According to GGA-PBE, Ni<sub>4</sub>GeSi<sub>3</sub> [#146] (biaxial ε<sub>∥</sub> = +1%, (0001) plane) has a density of states within about 0.2 eV of the Fermi energy of 0.364 states/eV per atom, an energy relative to the unstrained structure of 1.642 meV atom⁻¹ and a ⟨σ<sub>∥</sub>⟩ (tension positive) of 2.232 GPa.
At the LDA level, intermetallic CoCu [#187] shows a density of states within about 0.2 eV of the Fermi energy of 1.119 states/eV per atom, a ⟨v<sub>F</sub>⟩ of 2.948 10⁵ m/s, a spin polarisation near the Fermi level of -68.35 % and a largest local spin magnetic moment μ<sub>spin</sub> of 1.554 Bohr magnetons.
At the r2SCAN+D3(BJ) level, LiCuH<sub>2</sub> (lithium copper hydride) [#123] shows a density of states within about 0.2 eV of the Fermi energy of 0.050 states/eV per atom.
At the WC+SOC level, intermetallic LiPd [#187] (biaxial ε<sub>∥</sub> = +1.5%, (10-10) plane) shows a density of states within about 0.2 eV of the Fermi energy of 0.332 states/eV per atom and a ⟨v<sub>F</sub>⟩ of 7.338 10⁵ m/s.
According to LDA, NbRuRhCo [Pmmm] (+4.5% biaxial strain in the (001) plane, other dimensions held) has a density of states within about 0.2 eV of the Fermi energy of 1.052 states/eV per atom and a ⟨v<sub>F</sub>⟩ of 3.545 10⁵ m/s.
According to PW91, a free-standing 2D crystal of TaWS<sub>4</sub> (tantalum tungsten sulfide) (uniaxial strain of +3% parallel to the shortest primitive vector) has a density of states within about 0.2 eV of the Fermi energy of 0.390 states/eV per atom.
According to MS2, Ba2Hf2Se3Te3 [P-6m2] (at 4 GPa) has a density of states within about 0.2 eV of the Fermi energy of 0.292 states/eV per atom.
At the rSCAN level, Ta<sub>2</sub>NbGe<sub>6</sub> (tantalum niobium germanide) [#21] shows a density of states within about 0.2 eV of the Fermi energy of 0.359 states/eV per atom.
According to GGA-PBEsol, intermetallic TiNbAl<sub>2</sub> [#47] has a density of states within about 0.2 eV of the Fermi energy of 0.658 states/eV per atom and a ⟨v<sub>F</sub>⟩ of 3.853 10⁵ m/s.
At the r²SCAN level, alpha-NiS [P63/mmc] (+1.2% biaxial strain in the (0001) plane) shows a density of states within about 0.2 eV of the Fermi energy of 0.648 states/eV per atom, a ⟨v<sub>F</sub>⟩ of 3.451 10⁵ m/s, an energy relative to the unstrained structure of 2.811 meV atom⁻¹ and a ⟨σ<sub>∥</sub>⟩ (tension positive) of 2.815 GPa.
According to revTPSS, CeZrNi4 [F-43m] has a density of states within about 0.2 eV of the Fermi energy of 1.461 states/eV per atom.
At the r²SCAN level, WNiAl3 [I4mm] shows a density of states within about 0.2 eV of the Fermi energy of 0.584 states/eV per atom.
According to LDA, Ni<sub>2</sub>GeSi [#11] has a density of states within about 0.2 eV of the Fermi energy of 0.291 states/eV per atom.
According to vdW-DF-cx, Au2PbP2 [Cmcm] (+0.75% biaxial strain in the (001) plane) has a density of states within about 0.2 eV of the Fermi energy of 0.338 states/eV per atom, an energy relative to the unstrained structure of 1.280 meV atom⁻¹ and a ⟨σ<sub>∥</sub>⟩ (tension positive) of 1.289 GPa.
At the GGA-PBEsol level, intermetallic MoW<sub>3</sub> [#225] (remark: doubtful: the k-mesh, or the interpolation on it, may be too coarse) shows a density of states within about 0.2 eV of the Fermi energy of 0.512 states/eV per atom and a ⟨v<sub>F</sub>⟩ of 5.299 10⁵ m/s.
At the MS2 level, NaLiAl2Se4 [P4/mmm] (on the lattice of NaLiSc2Se4) shows a density of states within about 0.2 eV of the Fermi energy of 0.347 states/eV per atom.